Calculated properties

crystal & case & functional & remark & unfolded spectral weight at the Fermi wave vector kF [%] & H character of the band at the Fermi surface [%] & replaced-atom character of the undoped band at the Fermi surface [%] \\
\hline
H_O-doped α-Ga₂O₃ (R-3c) at 2.08% O-site occupancy (1.3×10^21 cm^-3) & non-SOC calculation, ordered array of neutral impurities, host at its undoped r2SCAN lattice constants & r2SCAN & not checked against measurements & 63 & 0.7 & 1.0 \\